compound	symmetry	theory	remark	result
Al4AsP3	P-43m	GFN1-xTB (tight binding)	-	K0 70 GPa
triclinic Al5Cu2	P-1, no. 2	MACE-MPA-0 (machine-learned potential)	doubtful	enthalpy of formation -0.07 eV atom⁻¹